{"compound": "ScCu4In(110) slab", "space_group": "#216", "system": "outermost layer ScCu2In, subsurface 2 Cu", "method": "DFT (r2SCAN)", "WF [eV]": 4.0}